DFT results

Crystal & Symmetry & System & Method & Remark & Result \\
\hline
NbN (niobium mononitride) & Fm$\bar{3}$m, no. 225 & uniaxial strain ⊥ (110), zero transverse strain & r2SCAN & in r2SCAN the structure is unstable, or nearly so, even before it's strained & strain energy (at 1.2% tensile strain) 2.3 meV/atom; strain energy (at 3% tensile strain) 13.6 meV/atom; strain energy (at 6% tensile strain) 50.4 meV/atom; strain energy (at 9% tensile strain) 103.9 meV/atom; strain energy (at 12% tensile strain) 168.4 meV/atom; strain energy (at 15% tensile strain) 238.4 meV/atom \\
GaSb (gallium antimonide) & F$\bar{4}$3m, no. 216 & under [210] uniaxial tensile stress & r2SCAN & - & strain energy (at 1% tensile strain) 0.7 meV/atom; strain energy (at 2.5% tensile strain) 4.3 meV/atom; strain energy (at 5% tensile strain) 16.7 meV/atom; strain energy (at 7.5% tensile strain) 36.4 meV/atom; strain energy (at 10% tensile strain) 62.4 meV/atom; strain energy (at 12.5% tensile strain) 93.5 meV/atom \\
CdTe (cadmium telluride) & F$\bar{4}$3m, no. 216 & fully relaxed (110)[1$\bar{1}$0] shear deformation & r2SCAN & past the first instability in r2SCAN & strain energy (at 49% shear strain) 185.4 meV/atom; strain energy (at 52.5% shear strain) 214.1 meV/atom; strain energy (at 56% shear strain) 245.0 meV/atom; strain energy (at 59.5% shear strain) 277.9 meV/atom; strain energy (at 61.3% shear strain) 294.8 meV/atom; strain energy (at 63% shear strain) 311.4 meV/atom \\
BAs (boron arsenide) & F$\bar{4}$3m, no. 216 & under equibiaxial tensile strain in the (111) plane, relaxed along the normal & r2SCAN & - & strain energy (at 12% biaxial strain) 339.1 meV/atom; strain energy (at 14% biaxial strain) 437.5 meV/atom; strain energy (at 16% biaxial strain) 541.6 meV/atom; strain energy (at 18% biaxial strain) 649.4 meV/atom; strain energy (at 20% biaxial strain) 759.4 meV/atom; strain energy (at 22% biaxial strain) 870.2 meV/atom \\
GaN (gallium(III) nitride) & F$\bar{4}$3m, no. 216 & under [100] uniaxial tensile stress & r2SCAN & past the first instability in r2SCAN & strain energy (at 35% tensile strain) 889.3 meV/atom; strain energy (at 37.5% tensile strain) 1006.7 meV/atom; strain energy (at 40% tensile strain) 1127.0 meV/atom; strain energy (at 42.5% tensile strain) 1248.6 meV/atom; strain energy (at 45% tensile strain) 1369.6 meV/atom; strain energy (at 47.5% tensile strain) 1488.4 meV/atom \\
BeCu & Pm$\bar{3}$m, no. 221 & under [111] uniaxial tensile stress & r2SCAN & past the first instability in r2SCAN & strain energy (at 27.5% tensile strain) 329.9 meV/atom; strain energy (at 30% tensile strain) 366.2 meV/atom \\
NbAl3 & I4/mmm & D022 structure, in compression along [001], other stresses relaxed & r2SCAN & - & strain energy (at 12% compressive strain) 217.3 meV/atom; strain energy (at 14% compressive strain) 291.3 meV/atom; strain energy (at 16% compressive strain) 367.8 meV/atom \\
AlP (aluminium phosphide) & F$\bar{4}$3m, no. 216 & fully relaxed (111)[11$\bar{2}$] shear deformation & r2SCAN & - & strain energy (at 42% shear strain) 295.8 meV/atom; strain energy (at 45.5% shear strain) 332.3 meV/atom; strain energy (at 49% shear strain) 366.9 meV/atom \\
IrSi (iridium monosilicide) & Pnma, no. 62 & MnP-type phase, lattice parameters b < a < c, shear deformation in the (100)[010] system with relaxation of the other stresses & r2SCAN & - & strain energy (at 17.5% shear strain) 91.2 meV/atom \\
WS$_{2}$ (tungsten disulphide) & P6$_{3}$/mmc, no. 194 & 2H polytype, pure shear stress on the (0001) plane in the [2$\bar{1}$$\bar{1}$0] direction & r²SCAN+rVV10 & - & strain energy (at 1.4% shear strain) 0.2 meV/atom; strain energy (at 3.5% shear strain) 1.0 meV/atom; strain energy (at 5.2% shear strain) 2.2 meV/atom; strain energy (at 6.1% shear strain) 2.8 meV/atom; strain energy (at 7% shear strain) 3.5 meV/atom; strain energy (at 7.9% shear strain) 4.2 meV/atom \\
CoSi$_{2}$ (cobalt disilicide) & Fm$\bar{3}$m, no. 225 & CaF2-type, under pure shear stress on (110) along [1$\bar{1}$0] & r2SCAN & past the first instability in r2SCAN & strain energy (at 42% shear strain) 378.1 meV/atom; strain energy (at 45.5% shear strain) 449.7 meV/atom; strain energy (at 49% shear strain) 527.8 meV/atom; strain energy (at 50.5% shear strain) 561.2 meV/atom; strain energy (at 52.5% shear strain) 604.8 meV/atom; strain energy (at 56% shear strain) 682.9 meV/atom \\
W (tungsten) & Im$\bar{3}$m, no. 229 & ordered alloy with platinum at a site fraction x = 1/16 on the tungsten sublattice, W$_{15}$Pt (Pm-3m), neutral cell, [100] uniaxial tension with lateral and shear stresses relaxed & r2SCAN & - & strain energy (at 15% tensile strain) 232.1 meV/atom; strain energy (at 16.2% tensile strain) 258.0 meV/atom; strain energy (at 17.5% tensile strain) 282.8 meV/atom \\
NiAl$_{3}$ (nickel trialuminide) & Pnma, no. 62 & cementite-type, c < a < b, relaxed uniaxial tension along [010] & r2SCAN & - & strain energy (at 1% tensile strain) 0.7 meV/atom; strain energy (at 2.5% tensile strain) 4.5 meV/atom; strain energy (at 5% tensile strain) 18.1 meV/atom; strain energy (at 7.5% tensile strain) 37.7 meV/atom; strain energy (at 10% tensile strain) 60.7 meV/atom \\